Simulation summary

Calculations on titanium-site manganese in tetragonal SrTiO3 (charge 0, spin 3/2, about C1 symmetry, nucleus: Mn with 6 O at 1.86 to 1.96 Å, part of the defect and with the most spin) with HSE06 hybrid DFT (remark: not checked against measurements; some of the distortion may be the host's own; its structure isn't quite that of the measured centre) yield a quadrupole coupling eQVzz/h of ⁵⁵Mn of 1.08 MHz. With PBEsol on HSE06 geometries, we obtain for gallium-site beryllium neighboring gallium-site manganese in wurtzite GaN [P63mc] (charge +1, spin 1, about Cs symmetry, nucleus: Mn with 4 N at 1.72 to 1.84 Å, part of the defect and with the most spin) (remark: not checked against measurements) a quadrupole coupling eQVzz/h of ⁵⁵Mn of -14.1 MHz.